r²SCAN run on Be4TeO7 (No. 216) finished: calculated direct band gap with SOC = 2.39 eV